We ran HSE06 on Ta₈Ag (I4/mmm) and found that its calculated band gap is 0.0 eV. We ran r2SCAN-L on Zr incorporated on the Ta sublattice (ZrTa) in TiTaGe (I4/mmm) (1 out of 10) and found that its near-Fermi-level density of states (DOS, window half-width ≈ 0.4 eV) is 0.666 states/eV per atom. When Zr substituting for Pt in Pt2Si (I4/mmm) (1 in 16) is calculated with r2SCAN+SOC, the near-Fermi-level density of states (DOS, window half-width ≈ 0.4 eV) is 0.399 states/eV per atom. We ran HSE06 on a (0 1 0) slab of B₃PAsSb (Cm) (6.8 Å slab) and found that its calculated min. direct gap is 1.478 eV. We ran HSE06 on the neutral Bi self-interstitial (Biᵢ) in Zr₆BiSb (Pm3̄) (32-atom simulation cell, with respect to the elemental phases) (remark: doubtful: it includes the strain energy of another functional's geometry) and found that its energy of formation is 2.1 eV. We ran LDA on BaNbAs (P4/nmm) and found that its near-Fermi-level density of states (DOS, window half-width ≈ 0.4 eV) is 0.520 states/eV per atom. We ran MACE-MPA-0 (machine-learned potential) on Ag5Sn (Cmmm) and found that its isotropic shear modulus μ (Hill approximation) is 17.95 GPa, its E_VRH is 49.54 GPa, its Poisson's ratio from the Hill-averaged bulk and shear moduli is 0.380, its aggregate compressional wave velocity VP is 3.104 km/s, its polycrystalline transverse sound velocity is 1.368 km/s and its elastic Debye temperature θD is 172.3 K. We ran LDA on the (010) surface of BeHgZnTe3 (Imm2) (8.5 Å film) (remark: doubtful: it includes the strain energy of another functional's geometry) and found that its E_surf is 0.5 J/m2. When ThAsS (P4/nmm) is calculated with MACE-MPA-0 (machine-learned potential), the atomic volume is 22 A^3/atom. When a (100)-oriented film of Ti₂Al₃ (film thickness ~8 Å, {110}-oriented with respect to the parent cubic axes, Mg in place of the outermost Al) is calculated with PBEsol, the mean nearest-neighbour (NN) spacing is 2.710 Å, the thickness excluding van der Waals radii is 7.649 Å and the dNN between a substituted site and the rest of the film is 2.909 Å. We ran MVS on the (110) surface of Zr2CoGa (P21/m) (9.1 Å film) and found that its near-Fermi-level density of states (DOS, window half-width ≈ 0.2 eV) is 0.884 states/eV per atom. We ran SevenNet-l3i5 (machine-learned potential) on a neutral Se vacancy (VSe) (site 3 of 5) in Hf₃Sn₂S₅Se₅ (P3m1) (45-atom simulation cell, with respect to the elemental phases) (remark: doubtful: it includes the strain energy of another functional's geometry) and found that its energy of formation is 2.6 eV.